Computed values

## TiZrHfN<sub>3</sub> (space group C2/m)
DFT-PBEsol results
density: 9.135 g/cm³
mean distance to the nearest neighbour: 2.180 Å
lattice constant a: 5.438 Å
lattice constant b: 9.424 Å
lattice constant c: 5.419 Å
β of the conventional cell: 109.7 °

## indium monosulfide (space group C2/m)
PBE+D3(BJ) results
density: 5.333 g/cm³
mean distance to the nearest neighbour: 2.549 Å
lattice constant a: 11.65 Å
lattice constant b: 3.962 Å
lattice constant c: 4.245 Å
β of the conventional cell: 111.0 °
measured: InS (orthorhombic, Pnnm): density = 5.2 g/cm³ (298 K)

## ZnPdLa<sub>4</sub>O<sub>8</sub> (space group C2/m)
DFT-PBE results
density: 6.505 g/cm³
mean distance to the nearest neighbour: 2.157 Å
lattice constant a: 13.53 Å
lattice constant b: 3.949 Å
lattice constant c: 8.256 Å
β of the conventional cell: 98.19 °

## AgAsO<sub>3</sub> (space group R3m)
DFT-PBEsol results
density: 5.485 g/cm³
mean distance to the nearest neighbour: 1.818 Å
lattice constant a: 5.658 Å
mean distance from the As site to its 3 nearest neighbours: 1.671 Å

## tetragonal HfRuTi2O8 (space group P422)
DFT-PBE results
density: 6.920 g/cm³
mean distance to the nearest neighbour: 1.965 Å
lattice constant a: 4.959 Å
lattice constant c: 4.912 Å
mean distance from the Ru site to its 8 nearest neighbours: 2.135 Å

## Ba<sub>4</sub>Sb<sub>3</sub> (space group I-43d)
DFT-r2SCAN results
density: 5.218 g/cm³
mean distance to the nearest neighbour: 3.524 Å
lattice constant a: 10.52 Å
mean distance from the Sb site to its 8 nearest neighbours: 3.644 Å

## WHfCSi (space group R3m)
DFT-r2SCAN results
density: 11.74 g/cm³
mean distance to the nearest neighbour: 2.290 Å
lattice constant a: 3.243 Å
lattice constant c: 18.75 Å
mean distance from the Hf site to its 3 nearest neighbours: 2.245 Å

## CaSrHf2O6 (space group Amm2)
DFT-PBEsol results
density: 7.044 g/cm³
mean distance to the nearest neighbour: 2.107 Å
lattice constant a: 8.140 Å
lattice constant b: 5.738 Å
lattice constant c: 5.861 Å
mean distance from the Hf site to its 6 nearest neighbours: 2.052 Å